crystal & space group & theory & remark & formation enthalpy [eV/atom] \\
\hline
WReO6 & P4/mmm & PBEsol & doubtful: it includes the strain energy of another functional's geometry & -1.9 \\